Computed values

bare TiN(100), surface Ti atom (bonded to 5 N, and to F of the adsorbate; 0.1 Å below the adsorbate-free surface's top heavy atom; one of 4 alike) beside intact adsorbed SiF4, coverage 0.86 per nm² by RPBE ΔSCF on r2SCAN+rVV10 geometries (remark: its lab check passed, but had no case like this; its calibration, in a metal, may not carry over) → core-level Ti 2p3/2 binding energy (from the Fermi level, calibrated to one measured line) 454.81 eV
bare C54-phase TiSi2(001), surface Ti atom (bonded to 7 Si, and to O of the adsorbate; 0.1 Å below the adsorbate-free surface's top heavy atom) beside reacted O3 (split into 3 × O (on Si and Ti)), adsorption density 0.64 nm⁻² by RPBE ΔSCF on r2SCAN+rVV10 geometries (remark: its lab check passed, but had no case like this; the thin slab distorts; the surface is metastable, as it has a lower form; its calibration, in a metal, may not carry over; other products may be lower) → core-level Ti 2p3/2 binding energy (from the Fermi level, calibrated to one measured line) 453.75 eV